Calculated properties

When a freestanding (111) thin film (t = 3.02 nm) of CoAl [Pm-3m] (37-atomic-layer slab, Al termination on both surfaces, 300 K, current ∥ [10-1]) is calculated with r2SCAN on rescaled PBEsol geometries (remark: not checked against measurements), the ballistic conductance normalised to width is 14.2 G₀/nm, the specific ballistic conductance Gb/A is 0.366 ×10¹⁵ S/m², the ballistic conductance per unit area normalised by its bulk value is 0.964 and the electrical conductivity normalized to the bulk value for the same constant relaxation time is 0.699.
When a freestanding (100) thin film (t = 1.7 nm) of CuAl2 [I4/mcm] ([001] transport at 300 K, 17-atomic-layer slab with two Al-terminated surfaces, each cleaved 1.09 Å above the underlying Al layer) is calculated with r2SCAN (remark: not checked against measurements), the Sharvin conductance per width GSh/W at a Fermi-level offset of -0.2 eV is 17.5 G₀/nm, the Sharvin conductance per width GSh/W at a Fermi-level offset of -0.1 eV is 18.3 G₀/nm, the Sharvin conductance per width GSh/W at a Fermi-level offset of +0.1 eV is 20.1 G₀/nm and the Sharvin conductance per width GSh/W at a Fermi-level offset of +0.2 eV is 19.9 G₀/nm.
When a free-standing 1.19 nm thick (101) film of WSi2 [I4/mmm] (12 atomic layers, both faces Si-terminated and cut 0.99 Å above the next W layer, 300 K, current along [1-1-1]) is calculated with r2SCAN (remark: not checked against measurements), the Sharvin conductance per width GSh/W at a Fermi-level offset of -0.2 eV is 7.49 G₀/nm, the Sharvin conductance per width GSh/W at a Fermi-level offset of -0.1 eV is 6.84 G₀/nm, the Sharvin conductance per width GSh/W at a Fermi-level offset of +0.1 eV is 5.87 G₀/nm and the Sharvin conductance per width GSh/W at a Fermi-level offset of +0.2 eV is 5.30 G₀/nm.
We ran PBEsol on rescaled r2SCAN geometries on a freestanding (10-10) thin film (t = 3.09 nm) of Os [P6_3/mmc] (thickness 26 atomic layers, two Os-terminated surfaces, each cut 0.79 Å above the underlying layer, T = 300 K, I ∥ [0001]) (remark: not checked against measurements; functionals differ widely on its moments) and found that its Sharvin conductance per width GSh/W at a Fermi-level offset of -0.2 eV is 44.1 G₀/nm, its Sharvin conductance per width GSh/W at a Fermi-level offset of -0.1 eV is 42.6 G₀/nm, its Sharvin conductance per width GSh/W at a Fermi-level offset of +0.1 eV is 41.8 G₀/nm and its Sharvin conductance per width GSh/W at a Fermi-level offset of +0.2 eV is 41.4 G₀/nm.
We ran RPBE on rescaled r2SCAN geometries on a freestanding (111) thin film (t = 1.12 nm) of CoSi2 [Fm-3m] ([1-21] transport at 300 K, 11-atomic-layer slab with two Si-terminated surfaces, each cleaved 1.53 Å above the underlying Si layer) (remark: not checked against measurements) and found that its ballistic conductance normalised to width is 10.2 G₀/nm, its specific ballistic conductance Gb/A is 0.695 ×10¹⁵ S/m², its ballistic conductance per unit area normalised by its bulk value is 0.871 and its electrical conductivity normalized to the bulk value for the same constant relaxation time is 0.589.
We ran r2SCAN on a freestanding (112) thin film (t = 0.69 nm) of Al3Ti [I4/mmm] (D022 structure, 3 atomic layers, 300 K, current along [11-1]) (remark: not checked against measurements; magnetic here, unlike the bulk, perhaps spuriously; functionals differ widely on its moments) and found that its Sharvin conductance per width GSh/W at a Fermi-level offset of -0.2 eV is 4.72 G₀/nm, its Sharvin conductance per width GSh/W at a Fermi-level offset of -0.1 eV is 3.82 G₀/nm, its Sharvin conductance per width GSh/W at a Fermi-level offset of +0.1 eV is 3.36 G₀/nm and its Sharvin conductance per width GSh/W at a Fermi-level offset of +0.2 eV is 3.13 G₀/nm.
We ran RPBE on rescaled r2SCAN geometries on a freestanding (110) thin film (t = 0.61 nm) of NiAl [Pm-3m] (thickness: 3 atomic layers, top-side adsorbate: ordered O at 8.6 atoms/nm², temperature: 300 K, transport direction: [1-10]) (remark: not checked against measurements) and found that its ballistic conductance normalised to width is 3.15 G₀/nm, its specific ballistic conductance Gb/A is 0.395 ×10¹⁵ S/m², its ballistic conductance per unit area normalised by its bulk value is 0.396, its electrical conductivity normalized to the bulk value for the same constant relaxation time is 0.221 and its ballistic conductance normalized to the clean-film value in the same crystallographic direction is 0.449.
When a freestanding (100) thin film (t = 1.86 nm) of Au [Fm-3m] ([011] transport, 9 ML slab, 300 K) is calculated with PBEsol on rescaled r2SCAN geometries (remark: not checked against measurements), the ballistic conductance normalised to width is 20.8 G₀/nm, the specific ballistic conductance Gb/A is 0.878 ×10¹⁵ S/m², the ballistic conductance per unit area normalised by its bulk value is 0.956 and the electrical conductivity normalized to the bulk value for the same constant relaxation time is 0.891.
When a free-standing 0.85 nm thick (100) film of TiN [Fm-3m] (4 atomic layers, 300 K, current along [011]) is calculated with r2SCAN (remark: not checked against measurements), the ballistic conductance normalised to width is 13.9 G₀/nm, the specific ballistic conductance Gb/A is 1.28 ×10¹⁵ S/m², the ballistic conductance per unit area normalised by its bulk value is 1.01 and the electrical conductivity normalized to the bulk value for the same constant relaxation time is 0.858.
We ran r2SCAN on a freestanding (001) thin film (t = 1.18 nm) of NbAs [I4_1md] (non-symmetric slab, 8 layers of atoms, niobium-terminated upper face decorated with ordered fluorine adatoms (8.3 nm⁻²), at 300 K, current parallel to the less resistive <100> axis in the film plane) (remark: not checked against measurements) and found that its Sharvin conductance per width GSh/W at a Fermi-level offset of -0.2 eV is 8.90 G₀/nm, its Sharvin conductance per width GSh/W at a Fermi-level offset of -0.1 eV is 8.51 G₀/nm, its Sharvin conductance per width GSh/W at a Fermi-level offset of +0.1 eV is 5.91 G₀/nm and its Sharvin conductance per width GSh/W at a Fermi-level offset of +0.2 eV is 3.79 G₀/nm.
We ran r2SCAN on a freestanding (110) thin film (t = 1.05 nm) of RhAl [Pm-3m] (thickness: 5 atomic layers, top-side adsorbate: ordered F at 8 atoms/nm², temperature: 300 K, transport direction: [001]) (remark: not checked against measurements) and found that its ballistic conductance normalised to width is 8.06 G₀/nm, its specific ballistic conductance Gb/A is 0.593 ×10¹⁵ S/m², its ballistic conductance per unit area normalised by its bulk value is 1.27, its electrical conductivity normalized to the bulk value for the same constant relaxation time is 0.890 and its ballistic conductance normalized to the clean-film value in the same crystallographic direction is 0.893.
We ran PBEsol on rescaled r2SCAN geometries on a freestanding (001) thin film (t = 0.6 nm) of PtSi [Pnma] (atomic layers: 8, termination: Si on Pt (both faces), unrelaxed first interlayer spacing: 0.66 Å, temperature: 300 K, current direction: [100]) (remark: not checked against measurements) and found that its ballistic conductance normalised to width is 3.53 G₀/nm, its specific ballistic conductance Gb/A is 0.461 ×10¹⁵ S/m², its ballistic conductance per unit area normalised by its bulk value is 1.02 and its electrical conductivity normalized to the bulk value for the same constant relaxation time is 0.529.
When a free-standing 1.11 nm thick (0001) film of MoP [P-6m2] (7 atomic layers, both faces Mo-terminated, 300 K, current along [1-100]) is calculated with PBEsol + non-self-consistent spin-orbit coupling on rescaled r2SCAN geometries (remark: not checked against measurements), the ballistic conductance normalised to width is 9.78 G₀/nm, the specific ballistic conductance Gb/A is 0.686 ×10¹⁵ S/m², the ballistic conductance per unit area normalised by its bulk value is 1.11 and the electrical conductivity normalized to the bulk value for the same constant relaxation time is 0.536.
When a free-standing 1.18 nm thick (111) film of Mo [Im-3m] (13 atomic layers, 300 K, current along [10-1]) is calculated with PBEsol + non-self-consistent spin-orbit coupling on rescaled r2SCAN geometries (remark: not checked against measurements), the Sharvin conductance per width GSh/W at a Fermi-level offset of -0.2 eV is 10.0 G₀/nm, the Sharvin conductance per width GSh/W at a Fermi-level offset of -0.1 eV is 9.24 G₀/nm, the Sharvin conductance per width GSh/W at a Fermi-level offset of +0.1 eV is 6.62 G₀/nm and the Sharvin conductance per width GSh/W at a Fermi-level offset of +0.2 eV is 8.10 G₀/nm.
When a freestanding (100) thin film (t = 0.51 nm) of NiSi [Pnma] (atomic layers: 8, termination: Si on Ni (both faces), unrelaxed first interlayer spacing: 0.87 Å, temperature: 300 K, current direction: [010]) is calculated with RPBE on rescaled r2SCAN geometries (remark: not checked against measurements), the Sharvin conductance per width GSh/W at a Fermi-level offset of -0.2 eV is 7.08 G₀/nm, the Sharvin conductance per width GSh/W at a Fermi-level offset of -0.1 eV is 6.97 G₀/nm, the Sharvin conductance per width GSh/W at a Fermi-level offset of +0.1 eV is 5.67 G₀/nm and the Sharvin conductance per width GSh/W at a Fermi-level offset of +0.2 eV is 6.21 G₀/nm.
We ran RPBE on rescaled r2SCAN geometries on a freestanding (001) thin film (t = 2.28 nm) of TaP [I4_1md] (asymmetric slab of 16 atomic layers, Ta-terminated top surface, 300 K, transport along the higher-conductivity in-plane <100> direction) (remark: not checked against measurements; functionals differ widely on its moments) and found that its Sharvin conductance per width GSh/W at a Fermi-level offset of -0.2 eV is 12.7 G₀/nm, its Sharvin conductance per width GSh/W at a Fermi-level offset of -0.1 eV is 10.7 G₀/nm, its Sharvin conductance per width GSh/W at a Fermi-level offset of +0.1 eV is 7.64 G₀/nm and its Sharvin conductance per width GSh/W at a Fermi-level offset of +0.2 eV is 6.59 G₀/nm.
We ran r2SCAN on a free-standing 0.95 nm thick (11-20) film of Ru [P63/mmc] (7 atomic layers, 300 K, current along [1-100]) (remark: not checked against measurements; magnetic here, unlike the bulk, perhaps spuriously; functionals differ widely on its moments) and found that its Sharvin conductance per width GSh/W at a Fermi-level offset of -0.2 eV is 8.05 G₀/nm, its Sharvin conductance per width GSh/W at a Fermi-level offset of -0.1 eV is 8.94 G₀/nm, its Sharvin conductance per width GSh/W at a Fermi-level offset of +0.1 eV is 10.8 G₀/nm and its Sharvin conductance per width GSh/W at a Fermi-level offset of +0.2 eV is 11.3 G₀/nm.
When a freestanding (111) thin film (t = 1.15 nm) of Al [Fm-3m] (thickness: 5 atomic layers, top-side adsorbate: ordered O at 7.3 atoms/nm², temperature: 300 K, transport direction: [1-21]) is calculated with PBEsol on rescaled r2SCAN geometries (remark: not checked against measurements), the Sharvin conductance per width GSh/W at a Fermi-level offset of -0.2 eV is 13.7 G₀/nm, the Sharvin conductance per width GSh/W at a Fermi-level offset of -0.1 eV is 13.5 G₀/nm, the Sharvin conductance per width GSh/W at a Fermi-level offset of +0.1 eV is 14.1 G₀/nm and the Sharvin conductance per width GSh/W at a Fermi-level offset of +0.2 eV is 14.3 G₀/nm.
When a freestanding (110) thin film (t = 0.34 nm) of PtAl [P2_13] (6-atomic-layer slab, Al-terminated on both sides, unrelaxed spacing of 0.65 Å to the subsurface Al/Pt layer, T = 300 K, transport along [1-10]) is calculated with RPBE on rescaled r2SCAN geometries (remark: not checked against measurements), the ballistic conductance normalised to width is 2.31 G₀/nm, the specific ballistic conductance Gb/A is 0.513 ×10¹⁵ S/m², the ballistic conductance per unit area normalised by its bulk value is 2.27 and the electrical conductivity normalized to the bulk value for the same constant relaxation time is 1.86.
When a freestanding (111) thin film (t = 2.2 nm) of Co [Fm-3m] ([1-21] transport, 11 ML slab, 300 K) is calculated with r2SCAN on rescaled PBEsol geometries (remark: not checked against measurements), the Sharvin conductance per width GSh/W at a Fermi-level offset of -0.2 eV is 31.0 G₀/nm, the Sharvin conductance per width GSh/W at a Fermi-level offset of -0.1 eV is 31.0 G₀/nm, the Sharvin conductance per width GSh/W at a Fermi-level offset of +0.1 eV is 31.2 G₀/nm and the Sharvin conductance per width GSh/W at a Fermi-level offset of +0.2 eV is 31.9 G₀/nm.
When a free-standing 2.96 nm thick (101) film of MoSi2 [I4/mmm] (30 atomic layers, both faces Si-terminated and cut 0.99 Å above the next Mo layer, 300 K, current along [010]) is calculated with r2SCAN (remark: not checked against measurements), the Sharvin conductance per width GSh/W at a Fermi-level offset of -0.2 eV is 11.0 G₀/nm, the Sharvin conductance per width GSh/W at a Fermi-level offset of -0.1 eV is 9.97 G₀/nm, the Sharvin conductance per width GSh/W at a Fermi-level offset of +0.1 eV is 8.71 G₀/nm and the Sharvin conductance per width GSh/W at a Fermi-level offset of +0.2 eV is 7.21 G₀/nm.
We ran r2SCAN on a freestanding (110) thin film (t = 1.05 nm) of RuAl [Pm-3m] (thickness: 5 atomic layers, top-side adsorbate: ordered H at 7.9 atoms/nm², temperature: 300 K, transport direction: [1-10]) (remark: not checked against measurements; magnetic here, unlike the bulk, perhaps spuriously; functionals differ widely on its moments) and found that its ballistic conductance normalised to width is 9.97 G₀/nm, its specific ballistic conductance Gb/A is 0.733 ×10¹⁵ S/m², its ballistic conductance per unit area normalised by its bulk value is 0.538, its electrical conductivity normalized to the bulk value for the same constant relaxation time is 0.449, its G↑/(G↑ + G↓) in the ballistic limit (↑ = majority spin) is 45 % and its ballistic conductance normalized to the clean-film value in the same crystallographic direction is 0.800.
When a free-standing 0.73 nm thick (010) film of TiSi [Pnma] (4 atomic layers, 300 K, current along [100]) is calculated with r2SCAN (remark: not checked against measurements), the ballistic conductance normalised to width is 2.21 G₀/nm, the specific ballistic conductance Gb/A is 0.236 ×10¹⁵ S/m², the ballistic conductance per unit area normalised by its bulk value is 0.987 and the electrical conductivity normalized to the bulk value for the same constant relaxation time is 0.605.
When a freestanding (111) thin film (t = 1.89 nm) of Al3Sc [Pm-3m] (thickness: 8 atomic layers, top-side adsorbate: ordered O at 3.5 atoms/nm², temperature: 300 K, transport direction: [1-21]) is calculated with r2SCAN (remark: not checked against measurements), the Sharvin conductance per width GSh/W at a Fermi-level offset of -0.2 eV is 9.54 G₀/nm, the Sharvin conductance per width GSh/W at a Fermi-level offset of -0.1 eV is 8.67 G₀/nm, the Sharvin conductance per width GSh/W at a Fermi-level offset of +0.1 eV is 7.94 G₀/nm and the Sharvin conductance per width GSh/W at a Fermi-level offset of +0.2 eV is 8.88 G₀/nm.
We ran RPBE on rescaled r2SCAN geometries on a free-standing 0.21 nm thick (110) film of IrAl [Pm-3m] (1 atomic layer, 300 K, current along [1-10]) (remark: not checked against measurements) and found that its Sharvin conductance per width GSh/W at a Fermi-level offset of -0.2 eV is 4.16 G₀/nm, its Sharvin conductance per width GSh/W at a Fermi-level offset of -0.1 eV is 4.05 G₀/nm, its Sharvin conductance per width GSh/W at a Fermi-level offset of +0.1 eV is 3.94 G₀/nm and its Sharvin conductance per width GSh/W at a Fermi-level offset of +0.2 eV is 3.97 G₀/nm.
We ran r2SCAN on a freestanding (100) thin film (t = 0.77 nm) of Ir [Fm-3m] (thickness: 4 atomic layers, top-side adsorbate: ordered N at 6.7 atoms/nm², temperature: 300 K, transport direction: [001]) (remark: not checked against measurements) and found that its Sharvin conductance per width GSh/W at a Fermi-level offset of -0.2 eV is 14.8 G₀/nm, its Sharvin conductance per width GSh/W at a Fermi-level offset of -0.1 eV is 14.5 G₀/nm, its Sharvin conductance per width GSh/W at a Fermi-level offset of +0.1 eV is 13.3 G₀/nm and its Sharvin conductance per width GSh/W at a Fermi-level offset of +0.2 eV is 14.7 G₀/nm.
When a free-standing 0.76 nm thick (110) film of Cu [Fm-3m] (6 atomic layers, 300 K, current along [1-10]) is calculated with PBEsol on rescaled r2SCAN geometries (remark: not checked against measurements), the ballistic conductance normalised to width is 13.1 G₀/nm, the specific ballistic conductance Gb/A is 1.35 ×10¹⁵ S/m², the ballistic conductance per unit area normalised by its bulk value is 1.14 and the electrical conductivity normalized to the bulk value for the same constant relaxation time is 1.05.
When a freestanding (001) thin film (t = 0.64 nm) of TiSi2 [Fddd] (a < b < c setting, 3 atomic layers thick, ordered F adlayer on the top surface at 5.1 atoms/nm², T = 300 K, transport along [1-10]) is calculated with RPBE on rescaled r2SCAN geometries (remark: not checked against measurements; functionals differ widely on its moments), the ballistic conductance normalised to width is 3.64 G₀/nm, the specific ballistic conductance Gb/A is 0.436 ×10¹⁵ S/m², the ballistic conductance per unit area normalised by its bulk value is 0.712, the electrical conductivity normalized to the bulk value for the same constant relaxation time is 0.287 and the ballistic conductance normalized to the clean-film value in the same crystallographic direction is 0.826.
When a freestanding (110) thin film (t = 1.88 nm) of Nb [Im-3m] ([001] transport, 8 ML slab, 300 K) is calculated with RPBE on rescaled r2SCAN geometries (remark: not checked against measurements), the Sharvin conductance per width GSh/W at a Fermi-level offset of -0.2 eV is 44.7 G₀/nm, the Sharvin conductance per width GSh/W at a Fermi-level offset of -0.1 eV is 40.9 G₀/nm, the Sharvin conductance per width GSh/W at a Fermi-level offset of +0.1 eV is 38.5 G₀/nm and the Sharvin conductance per width GSh/W at a Fermi-level offset of +0.2 eV is 35.8 G₀/nm.
We ran PBEsol + non-self-consistent spin-orbit coupling on rescaled r2SCAN geometries on a freestanding (100) thin film (t = 0.43 nm) of Mo2N [I4_1/amd] ([001] transport, 2 ML slab, 300 K) (remark: not checked against measurements) and found that its ballistic conductance normalised to width is 4.74 G₀/nm, its specific ballistic conductance Gb/A is 0.869 ×10¹⁵ S/m², its ballistic conductance per unit area normalised by its bulk value is 0.989 and its electrical conductivity normalized to the bulk value for the same constant relaxation time is 0.700.
When a freestanding (111) thin film (t = 0.71 nm) of Ag [Fm-3m] ([10-1] transport, 3 ML slab, 300 K) is calculated with PBEsol on rescaled r2SCAN geometries (remark: not checked against measurements), the Sharvin conductance per width GSh/W at a Fermi-level offset of -0.2 eV is 8.57 G₀/nm, the Sharvin conductance per width GSh/W at a Fermi-level offset of -0.1 eV is 8.74 G₀/nm, the Sharvin conductance per width GSh/W at a Fermi-level offset of +0.1 eV is 9.17 G₀/nm and the Sharvin conductance per width GSh/W at a Fermi-level offset of +0.2 eV is 9.11 G₀/nm.
When a free-standing 0.7 nm thick (110) film of Ta [Im-3m] (3 atomic layers, with 6.5 Cl atoms/nm² adsorbed in an ordered layer on the top face, 300 K, current along [001]) is calculated with RPBE on rescaled r2SCAN geometries (remark: not checked against measurements), the ballistic conductance normalised to width is 11.9 G₀/nm, the specific ballistic conductance Gb/A is 1.30 ×10¹⁵ S/m², the ballistic conductance per unit area normalised by its bulk value is 0.748, the electrical conductivity normalized to the bulk value for the same constant relaxation time is 0.630 and the ballistic conductance normalized to the clean-film value in the same crystallographic direction is 0.720.